Computed values

Crystal & System & Theory & Remark & Result \\
\hline
Co cluster with 5 atoms on Ti(0001) & lowest total energy among the structures sampled, no cluster-surface reaction & GGA-PBEsol & the same calculation in r2SCAN+rVV10 missed its lab check; includes a change of the slab's own moment; a larger cell may hold a lower, longer shape; the program warned about an electronic state; the slab's magnetism may be an artefact; its magnetic state differs between methods & cluster binding energy per atom vs. separated adatoms on the surface (positive = bound) 0.06 eV; energy cost of splitting off one atom as an isolated adatom 0.08 eV \\
cluster of 2 Mo atoms on TiN(111) where the next N layer is replaced in full by F & lowest total energy among the structures sampled, no cluster-surface reaction & r2SCAN+rVV10 & this method missed its lab check; rests on an intact structure that is metastable against reacting with the surface; an idealized termination & cluster binding energy per atom vs. separated adatoms on the surface (positive = bound) 1.29 eV; energy cost of splitting off one atom as an isolated adatom 2.59 eV; E_f/atom, referenced to the bulk metal 4.50 eV; Eb = (E_slab + n E_atom − E_cluster/slab)/n 1.49 eV \\
W cluster with 6 atoms on Pt(111) & lowest total energy among the structures sampled, no cluster-surface reaction & r2SCAN+rVV10 & this method missed its lab check; rests on an intact structure that is metastable against reacting with the surface; the program warned about an electronic state & cluster binding energy per atom vs. separated adatoms on the surface (positive = bound) 0.47 eV; energy cost of splitting off one atom as an isolated adatom 0.67 eV; E_f/atom, referenced to the bulk metal 1.51 eV; Eb = (E_slab + n E_atom − E_cluster/slab)/n 6.84 eV; energy required to break up into separate 4- and 2-atom clusters on the surface 1.43 eV; energy required to break up into separate 3- and 3-atom clusters on the surface 0.94 eV \\
a 5-atom Fe cluster on W(110) & lowest form found, unreacted with the surface & RPBE & the same calculation in r2SCAN+rVV10 missed its lab check & cluster binding energy per atom vs. separated adatoms on the surface (positive = bound) 0.16 eV; energy cost of splitting off one atom as an isolated adatom 0.14 eV; E_f/atom, referenced to the bulk metal 0.08 eV; Eb = (E_slab + n E_atom − E_cluster/slab)/n 4.19 eV; energy required to break up into separate 3- and 2-atom clusters on the surface 0.35 eV \\